First-principles data

| Crystal | Space group | Case | Theory | Remark | Surface energy per unit area [J m⁻²] |
|---|---|---|---|---|---|
| Pb₂GaNbO₆(21̄1̄3) surface | R3 | - | r²SCAN | - | 0.92 |
| Zr3SnC2 | P63/mmc | (10-12) surface | r²SCAN | - | 1.95 |
| Ba₂₄Sb₇H(BO₃)₈(010) surface | Cm | - | r²SCAN | - | 1.19 |
| PbCu4Au3O12 | P2 | (001) surface | r²SCAN | - | 0.86 |
| AgAuSc2O4 | P2/m | (11-1) surface | r2SCAN+rVV10 | - | 1.02 |
| LaNiGa(010) surface | Pnma | spin polarization neglected | r²SCAN | - | 1.01 |
| Ag₂SnTe₂Se(201) surface | Cmc2₁ | - | r2SCAN+rVV10 | perhaps lowered by a distortion | 0.37 |
| Mg3BeGa8Te16 | P-4 | (111) surface | r²SCAN | may be polar | 0.40 |